Simulation summary

Crystal  Symmetry  System  Theory  Theoretical direct band gap [eV]  expt.
InGaP2  P3m1  -1.5% biaxial strain in the (0001) plane  HSE06 hybrid DFT  1.576  unstrained Ga0.5In0.5P (alloy, F-43m): band gap = 1.92 eV (298 K, totally disordered alloy, near 1:1 Ga:In)